First-principles data

PBEsol+SOC predicts that tetragonal Ba$_2$MoO$_4$ (space group I4/mmm, no. 139) has a calculated band gap of 0.00 eV.
r²SCAN gives Ca3S2BrCl (space group Cm) an energy of formation of -2.47 eV/atom.
PET-OMat-S (machine-learned potential) predicts that Ag3NbS2TeSe (space group Cm) has a volume of 29.6 Å³/atom.
MS-B86bl predicts that tetragonal TaCoIr$_2$ (space group I$\bar{4}$m2, no. 119) has an energy of formation of -0.40 eV/atom.
PBEsol gives rhombohedral NaMgBi (space group R$\bar{3}$m, no. 166) an energy of formation of -0.36 eV/atom.
PBEsol+DMFT predicts that ZrRuAuZn (space group I-4m2) has a largest lasting moment of a d shell in the paramagnet of 0.063 μB, a largest instantaneous moment of a d shell of 1.427 μB and a mass enhancement of the quasiparticles of 1.071.
AM05 gives wurtzite AlAs (space group P6$_3$mc, no. 186) (+2.4% strain along [0001], no Poisson relaxation) an energy relative to the unstrained cell of 5.725 meV/atom and a uniaxial stress, positive in tension of 3.315 GPa.
MACE-MPA-0 (machine-learned potential) predicts that Au2HgSnTe4 (space group I-42m) has a bulk modulus of 39 GPa.
WC predicts that tetragonal MoPtAl$_2$ (space group P4/mmm, no. 123) (biaxial ε$_∥$ = -1%, (001) plane) has a density of states within about 0.2 eV of the Fermi level of 0.742 states/eV per atom and a mean Fermi velocity of 3.099 10⁵ m/s.
HSE06 gives tetragonal KAg$_2$SbSe$_4$ (space group I$\bar{4}$2m, no. 121) (+1% biaxial strain parallel to (100), zero out-of-plane strain) a calculated smallest direct gap of 1.835 eV, an energy relative to the unstrained cell of 0.977 meV/atom and a mean in-plane stress, positive in tension of 0.561 GPa.
rev-vdW-DF2 gives AgCuAl3 (space group I4mm) a calculated band gap of 0.00 eV.
HSE06 predicts that monoclinic Ca$_2$WS$_5$ (space group C2, no. 5) has a calculated band gap of 1.65 eV.